CrGe [P213], (110) surface / r2SCAN / work function 4.69 eV
Ca2Rh5B4 [Fmmm], (010) surface / r2SCAN / work function 3.15 eV
CoZnGa(0 0 1) slab [Pmmm] / r2SCAN / work function 4.28 eV
A15 Ti3Ir [Pm-3n], (100) surface / PBEsol / work function 3.90 eV
TiGa2 [I41/amd], (116) surface / r2SCAN / work function 4.43 eV
Mn$_{2}$CoB$_{2}$(1 1 1) slab [Cmmm] / r2SCAN / work function 4.83 eV
BaAu [Pnma], (101) surface / r2SCAN / work function 2.21 eV
Zr$_{5}$Te$_{4}$(1 1 0) slab [I4/m] / r2SCAN / work function 3.57 eV
CaAu$_{2}$Cd$_{5}$(1 2 1) slab [Immm] / r2SCAN / work function 3.84 eV
Zr$_{2}$ZnC(1 5 0) slab [Cmcm] / r2SCAN / work function 3.70 eV
Co$_{2}$B(0 0 1) slab [I4/mcm] / r2SCAN / work function 5.15 eV
FeTi$_{4}$S$_{8}$(2 0 $\bar{1}$) slab [C2/m] / r2SCAN / work function 4.73 eV
Nb$_{3}$B$_{2}$(2 1 1) slab [P4/mbm] / r2SCAN / work function 3.88 eV; vs experiment: Nb3B2 (P4/mbm): work function = 3.3 eV (thermionic emission)
ZrNiZn4 [Pmma], (211) surface, no spin / r2SCAN / work function 4.25 eV
Mg$_{3}$Cu$_{3}$Ga$_{8}$(0 0 1) slab [Immm] / r2SCAN / work function 4.00 eV
Nd$_{4}$ZnS$_{3}$(1 0 0) slab [I4/mmm] / r2SCAN / work function 2.91 eV
CaPtSb(1 0 1) slab [Pnma] / r²SCAN+rVV10 / work function 3.18 eV
alpha2-Ti$_{3}$Al(20$\bar{2}$1) slab / r2SCAN / work function 4.10 eV
Fe$_{3}$Ir$_{4}$(1 1 1) slab [C2/m] / r2SCAN / work function 4.70 eV
nickelskutterudite (NiAs3) [Im-3], (100) surface, no spin / r2SCAN / work function 4.78 eV
Ba$_{3}$PdIn$_{2}$(1 0 0) slab [Pnma] / r2SCAN / work function 2.43 eV
Zr2NiAl3 [R-3m], (02-21) surface, no spin / PBEsol / work function 4.02 eV
eta-Mn$_{3}$N$_{2}$(1 1 0) slab / r2SCAN / work function 3.54 eV
Ni$_{2}$Rh$_{7}$(10$\bar{1}$0) slab [P$\bar{3}$1m] / r2SCAN / work function 4.48 eV
anti-CdI2-type Ta$_{2}$C(0001) slab / r2SCAN / work function 4.95 eV
Zr$_{2}$Zn(1 0 2) slab [I4/mmm] / r2SCAN / work function 3.74 eV
Fe$_{7}$Al$_{12}$(1 0 $\bar{1}$) slab [P$\bar{1}$] / PBEsol / work function 4.04 eV
SrAu2Cd5 [Immm], (112) surface / r2SCAN / work function 3.69 eV
MnZnGe(0 0 1) slab [P4/nmm] / r2SCAN / work function 4.46 eV
La$_{2}$Rh$_{2}$Sn(1 0 1) slab [C2/c] / r2SCAN / work function 3.27 eV
HfNb$_{2}$C$_{2}$(1 0 $\bar{1}$) slab [C2/c] / r2SCAN / work function 4.02 eV
PrMnRhSi$_{2}$(0 0 1) slab [I$\bar{4}$m2] / r2SCAN / work function 2.10 eV